First-principles data

We ran HSE06 on Ag3TeF8 (space group C222, #21) and found that its magnitude of the largest Ag magnetic moment within atomic spheres is 0.52 μ_B and its magnitude of the largest F magnetic moment within atomic spheres is 0.14 μ_B.
We ran r2SCAN on Sr3GeO5 (space group P-43m, #215) and found that its energy above the convex hull is 74 meV/atom, its cohesive energy (E_coh) is 5.33 eV/atom and its mass density is 4.63 g/cm^3.
When AgPdInF6 (space group P4_2nm, #102) is calculated with r2SCAN, the CBM effective mass is 26.00 m_0.
When SrNi4Si4 (space group P42/nmc) is calculated with r2SCAN, the CIELAB lightness is 77, the CIE a* is 2, the CIELAB yellow-blue coordinate b* is 2 and the CIE 1976 a,b chroma is 2.